formula & space group & case & expt. & method & remark & result \\
\hline
ScGeBiTe$_4$ & R3m, #160 & two-dimensional structure, N = 2 layers & - & rev-vdW-DF2 & - & average nearest-neighbor distance ⟨d$_{NN}$⟩ 2.965 Å; out-of-plane distance between the outermost atoms 24.56 Å; avg. interlayer spacing 13.84 Å \\
wurtzite-derived Mg$_2$SbN$_3$ & - & (110) facet, t$_{film}$ = 10.2 Å & - & HISS+SOC & - & calculated minimum direct energy gap 2.993 eV \\
ordered La$_3$GeTe$_{1.5}$S$_{0.5}$ & P$\bar{1}$, #2 & neutral vacancy on the La sublattice (VLa) (next to 1 Ge, 2 S and 3 Te), 36-atom cell, μ$_i$ = μ$_i$(pure element) & - & HSE06 hybrid DFT & doubtful: it includes the strain energy of another functional's geometry & defect formation enthalpy ΔH$_f$ 2.9 eV \\
Ti-Mo-Cu compound Ti$_2$MoCu & Fm$\bar{3}$m, #225 & neutral antisite Mo on the Ti sublattice (MoTi), 32-atom host supercell & - & r2SCAN meta-GGA & - & mean outward displacement of first-shell atoms from the defect site -0.005 Å; maximum host-atom displacement 0.036 Å \\
hafnium gold arsenide (Hf$_6$AuAs$_2$) & P$\bar{6}$2m, #189 & - & - & r2SCAN meta-GGA & - & a 7.453 Å; c 3.683 Å; crystallographic density D$_x$ 13.29 g cm⁻³; average nearest-neighbor distance ⟨d$_{NN}$⟩ 2.783 Å; shortest nearest-neighbor distance 2.688 Å \\
Zr8CN2 & C2/m & (001) surface, 9.7 Å film & - & vdW-DF2 & doubtful: it includes the strain energy of another functional's geometry & surface energy γ 1.5 J/m² \\
Ta-Cu-Ga compound Ta$_4$CuGa & I422, #97 & Ni-on-Cu substitution (NiCu), 1/4 substitution & - & HSE12 & - & electronic DOS in a window of about ±0.4 eV centered on the Fermi energy 0.452 states/eV per atom \\
CaYS2 & - & (110) film, about 11 Å thick ({100} on the underlying cubic axes), with Cd for the outermost Ca & - & AM05 & - & electronic DOS in a window of about ±0.2 eV centered on the Fermi energy 0.315 states/eV per atom \\
potassium gold carbide (KAuC$_2$) & P4/mmm, #123 & (110) facet, t$_{film}$ = 12.0 Å & - & HSE12 & - & calculated minimum direct energy gap 3.220 eV \\
Ba-Rh-Au-Zn compound Ba$_4$Rh$_2$AuZn & P$\bar{6}$m2, #187 & (11$\bar{2}$0) facet, t$_{film}$ = 6.8 Å & - & DFT-LDA & doubtful: it includes the strain energy of another functional's geometry & surface energy γ 0.9 J/m² \\
ScSi2TaO8 & I-4 & neutral Ta-on-Si antisite (site 1 of 2), 24-atom cell, from the pure elements & - & HSE06 hybrid DFT & doubtful: it includes the strain energy of another functional's geometry & defect formation enthalpy ΔH$_f$ 1.9 eV \\
zirconium germanide (ZrGe) & Cmcm, #63 & (010) facet, t$_{film}$ = 15.1 Å & bulk ZrGe (Pnma): band gap 0 eV (metallic, no gap) & HSE06 hybrid DFT & - & calculated energy gap 0.0 eV \\
copper cadmium gallium sulfide (CuCd$_2$GaS$_4$) & Cm, #8 & Sn-on-Ga substitution (SnGa), 1/4 substitution & - & BEEF-vdW & doubtful & total spin moment per cell 0.335 μ_B; maximum atom-resolved spin moment 0.062 μ_B \\
CuAsO$_4$ & I$\bar{4}$, #82 & Zn-on-Cu substitution (ZnCu), 1/4 substitution & - & r2SCAN meta-GGA & - & total spin moment per cell 1 μ_B; maximum atom-resolved spin moment 0.151 μ_B \\
Mg$_2$AgO$_6$I & R3, #146 & neutral interstitial Mg (Mg$_\text{i}$), 40-atom cell, μ$_i$ = μ$_i$(pure element) & - & MS2 & doubtful: it includes the strain energy of another functional's geometry & defect formation enthalpy ΔH$_f$ -2.7 eV \\
Al$_6$N$_4$PSb & Cm, #8 & neutral vacancy on the N sublattice (VN) (site 3 of 4), 24-atom cell, μ$_i$ = μ$_i$(pure element) & - & DFT (PBEsol) & doubtful: it relaxed to a cell whose proportions differ from the given one's by over 8% & defect formation enthalpy ΔH$_f$ 2.6 eV \\
Pt3Ag2 & I4/mmm & (110) surface, 5.9 Å film & - & r²SCAN+D3(BJ)+SOC & - & vacuum work function 5.0 eV \\
Hf-Pt-Ni compound HfPtNi$_4$ & F$\bar{4}$3m, #216 & Au-on-Ni substitution (AuNi), 1/16 substitution & - & DFT (PBEsol) & - & a 6.733 Å; average distance from the impurity site to the 6 nearest atoms 2.462 Å; ΔV/V (per-atom volumes) 2.652 % \\
Ca-Ni-Sn compound Ca$_3$Ni$_2$Sn$_4$ & C2/m, #12 & (010) facet, t$_{film}$ = 9.1 Å & - & HSE06 hybrid DFT & doubtful: it includes the strain energy of another functional's geometry & surface energy γ 0.9 J/m² \\
Mg$_7$ReP$_4$N$_{12}$ & P1, #1 & closely spaced impurity pair & - & r2SCAN meta-GGA & - & E(pair) − E(isolated defects) -1.799 eV \\
ordered Ta$_{0.5}$Nb$_{0.5}$C & P31m, #157 & neutral antisite Nb on the Ta sublattice (NbTa) (3-fold site), 36-atom cell, μ$_i$ = μ$_i$(pure element) & - & r2SCAN meta-GGA & - & defect formation enthalpy ΔH$_f$ -0.1 eV \\
potassium chromium oxide (KCrO$_2$) & C2/m, #12 & Sn-on-Cr substitution (SnCr), 1/8 substitution & - & LAK & doubtful: the run may have ended in a false, metastable or unconverged electronic or spin state & total spin moment per cell 2 μ_B \\
Ba$_4$SbTe$_2$Cl & I4/mmm, #139 & (100) facet, t$_{film}$ = 3.4 Å & - & DFT (PBEsol) & - & calculated minimum direct energy gap 0.855 eV \\
Ti4AgCu3Al4 & Amm2 & neutral Cu vacancy (site 2 of 2), 36-atom cell & - & HSE06 hybrid DFT & - & electronic DOS in a window of about ±0.4 eV centered on the Fermi energy 0.377 states/eV per atom; DOS spin polarization near E$_F$ -0.53 %; total spin moment per cell 17.82 μ_B; maximum atom-resolved spin moment 1.346 μ_B \\
ordered Sn$_{0.1875}$Ge$_{0.4375}$Si$_{0.375}$ & Cm, #8 & Ga-on-Ge substitution (GaGe) (site 2 of 7), 1/14 substitution & - & TM & doubtful: it includes the strain energy of another functional's geometry & energy of substitution 0.1 eV \\
Ba$_2$HgAsSb & P$\bar{1}$, #2 & neutral vacancy on the Ba sublattice (VBa) (3-fold site), 30-atom host supercell & - & r2SCAN meta-GGA & - & mean outward displacement of first-shell atoms from the defect site 0.027 Å; maximum host-atom displacement 0.193 Å \\
W-Mo-Cr compound WMoCr & P4/nmm, #129 & (100) facet, t$_{film}$ = 6.1 Å & - & HSE06 hybrid DFT & - & electronic DOS in a window of about ±0.2 eV centered on the Fermi energy 0.580 states/eV per atom \\
Nb3WCN3 & P3m1 & - & - & MACE-MPA-0 (machine-learned potential) & - & atomic volume 11 A^3/atom \\
Ti-Ru-Ag compound Ti$_4$RuAg & P4/mmm, #123 & - & - & HSE06 hybrid DFT & - & electronic DOS in a window of about ±0.2 eV centered on the Fermi energy 0.394 states/eV per atom \\
Cr-Al compound CrAl$_7$ & Fm$\bar{3}$m, #225 & neutral interstitial N (N$_\text{i}$), 32-atom host supercell & - & DFT-LDA & doubtful & total spin moment per cell 10.65 μ_B \\
Pd-Au-In compound Pd$_8$AuIn$_2$ & Immm, #71 & (001) facet, t$_{film}$ = 6.0 Å & - & DFT (PBEsol) & - & surface energy γ 1.7 J/m² \\
Mn-Co-Ni compound Mn$_4$Co$_3$Ni & I4/mmm, #139 & - & - & DFT (PBEsol) & - & magnetization M 2.1 μB/atom \\